Calculated properties

Co(iPr-AMD)2/SiCl4/H2 thermal ALD of CoSi2 on Si-terminated CoSi2(111), doses: 10 Pa for 2 s then 100 Pa for 10 s then 100 Pa for 10 s, with 5 s purges, iPr-amd: N,N'-diisopropylacetamidinate by a mean-field microkinetic model on optB88-vdW//rev-vdW-DF2 (worse than guessing on published processes) (remark: this model missed its lab check; growth from the precursor alone may be false; the precursor already loosens a ligand as it lands; the model has no sink for the precursor's carbon, so any that stays limits growth; saturation is unsure, as dense layers rebuild the surface; self-limited growth, off the film's composition, with solid Si3N4 favoured; growth that counts as self-limited may still rise with the dose) -> net Co growth per cycle at 400 °C 6.1 atoms/nm²
thermal ALD, Co(iPr-amd)2 → (CH3)2NNH2, Co on Co(0001), doses: 10 Pa for 2 s then 100 Pa for 10 s, with 5 s purges, iPr-amd: N,N'-diisopropylacetamidinate by a mean-field microkinetic model on r2SCAN+rVV10//rev-vdW-DF2 (worse than guessing on published processes) (remark: this model missed its lab check; the precursor already loosens a ligand as it lands; the model has no sink for the precursor's carbon, so any that stays limits growth; the precursor may be bound too weakly, as this method favours another spin; saturation is unsure, as dense layers rebuild the surface; no growth of Co, with solid CoN (which is unstable to its elements at 300 °C, and so stands for an impure film) favoured; that may be false, as this functional puts deposition too far uphill) -> net Co growth per cycle at 100 °C 0.00 atoms/nm²